Q: What does DFT-PBEsol give for AlAg₂NaCl₆ (space group R3) ((101̄0)-plane biaxial strain: +2.4%, cell clamped out of plane)?
A: The directionally averaged hole effective mass (harmonic mean) is 3.604 m_e, the E(ε) − E(0) is 3.721 meV atom⁻¹ and the avg. in-plane stress (+ = tension) is 1.533 GPa.

Q: What does r2SCAN+D4 give for C₁₃H₁₂N₂O₂ (space group P1̄) ((001) biaxial strain, ε = +2.4%)?
A: The directionally averaged hole effective mass (harmonic mean) is 4.687 m_e, the E(ε) − E(0) is 0.306 meV atom⁻¹ and the avg. in-plane stress (+ = tension) is 0.214 GPa.

Q: What does SCAN give for Au2CdGeS3Se (space group Cm)?
A: The directionally averaged hole effective mass (harmonic mean) is 0.446 m_e.

Q: What does DFT-r2SCAN give for ZnCN₂ (space group P6₃/mmc) (remark: doubtful)?
A: The directionally averaged hole effective mass (harmonic mean) is 1.048 m_e.